{"formula": "CsCuF₃ (101)", "sg": "P4/mbm", "case": "8.4 Å thick film", "xc": "r²SCAN+D3(BJ)", "calculated band gap [eV]": 0.92}
{"formula": "HfZrBiSb", "case": "slab model of the (11-20) surface, thickness ~10 Å, As replacing the outermost Bi atoms", "xc": "HSE06 hybrid DFT", "calculated band gap [eV]": 0.00}